Simulation summary

Q: What does r²SCAN+SOC give for PdAu5In2 (space group Pbam)?
A: The density of states within about 0.4 eV of the Fermi level is 0.356 states/eV per atom.

Task: estimate the optB88-vdW result for neutral interstitial copper in TaWSSe3 (space group P-3m1) (36-atom cell).
Answer: density of states within about 0.4 eV of the Fermi level 0.408 states/eV per atom

Q: What does r²SCAN give for a titanium atom occupying a calcium lattice site (next to 12 Al, 3 Ba and 1 Ca) in ordered Ba0.25Ca0.75Al2 (space group P3m1) (1 in 9) (remark: doubtful: the run may have ended in a false, metastable or unconverged electronic or spin state)?
A: The density of states within about 0.4 eV of the Fermi level is 0.487 states/eV per atom, the net spin moment of the cell is 0.029 μB and the largest spin moment on one atom is 0.022 μB.

Q: What does HSE12s give for Ag5Se (space group P-62m)?
A: The density of states within about 0.4 eV of the Fermi level is 0.183 states/eV per atom.